DFT results

Q: What does HSE06 hybrid DFT give for a Si atom (bonded to 3 Si at 2.35 to 2.42 Å; 3.5 Å from the defect's centre; 6.8 Å into the Si from the other interface) at a Si vacancy (charge -2; 8.6 Å into the Si from the interface) in a stack of Si(110)–SiO2 interface (remark: one small model of the interface)?
A: The net charge on Si from ground-state IAO population analysis is -0.15 e.

Q: What does HSE06 hybrid DFT give for a Si atom (bonded to 2 Si at 2.34 to 2.42 Å and 1 Ge at 2.42 Å; 2.0 Å from the defect's centre; 6.4 Å into the Si0.5Ge0.5 from the interface) at a Si vacancy (charge -2; 7.7 Å into the Si0.5Ge0.5 from the interface) in a stack of pseudomorphic Si0.5Ge0.5 on Si(001) (remark: one small model of the interface; not converged with the cell's size)?
A: The net charge on Si from ground-state IAO population analysis is -0.08 e.

Task: estimate the HSE06 hybrid DFT result for a Si atom (bonded to 3 O at 1.59 Å and 1 Cl at 2.12 Å; bonded to the added Cl; 1.8 Å into the amorphous SiO2 from the interface) at an O vacancy with added Cl (charge +1; 0.4 Å into the amorphous SiO2 from the interface) in a stack of a-SiO2/a-InGaZnO4 stack (model 2) (remark: one small model of the interface; includes a wider rearrangement of the stack).
Answer: net charge on Si from ground-state IAO population analysis 1.71 e

Q: What does HSE06 hybrid DFT give for an added Si atom (bonded to 4 O at 1.61 to 1.70 Å; 2.3 Å into the amorphous InGaZn4O7 from the interface) at Si on Zn's site with added H (charge +3; 3.7 Å into the amorphous InGaZn4O7 from the interface) in a stack of a-HfO2/a-InGaZn4O7 stack (remark: one small model of the interface; includes a wider rearrangement of the stack)?
A: The net charge on Si from ground-state IAO population analysis is 1.67 e.

Q: What does HSE06 hybrid DFT give for a Si atom (bonded to 1 F at 1.61 Å and 3 Si at 2.36 to 2.44 Å; bonded to the added F; 1.1 Å into the Si from the interface) at a Si dangling bond (backed by three Si) with added F (charge 0; 0.3 Å into the Si from the interface) in a stack of Si(001)–Si2N2O interface (remark: one small model of the interface)?
A: The net charge on Si from ground-state IAO population analysis is 0.60 e.

Q: What does HSE06 hybrid DFT give for a Si atom (bonded to 4 O at 1.61 to 1.64 Å; 4.2 Å from the defect's centre; 2.5 Å into the amorphous SiO2 from the interface at the Si face (0001) of 4H-SiC) at a regular C-C bond with added F (charge +1; 0.2 Å into the 4H-SiC from the interface at the Si face (0001) of 4H-SiC) in a stack of polar-face SiO2/4H-SiC interface model 4 (remark: one small model of the interface; the passivant doesn't stay bonded at the defect; a bond of the stack has broken; the named bond stays whole, and another breaks)?
A: The net charge on Si from ground-state IAO population analysis is 1.84 e.

Q: What does HSE06 hybrid DFT give for a Si atom (bonded to 1 H at 1.42 Å and 3 N at 1.76 to 1.79 Å; 2.7 Å from the defect's centre; 2.2 Å into the amorphous Si3N4 from the interface at the metal face (0001) of Al0.25Ga0.75N) at interstitial H (charge -1; 0.9 Å into the amorphous Si3N4 from the interface at the metal face (0001) of Al0.25Ga0.75N) in a stack of Si3N4 on polar Al0.25Ga0.75N surfaces (remark: one small model of the interface; a bond of the stack has broken)?
A: The net charge on Si from ground-state IAO population analysis is 1.21 e.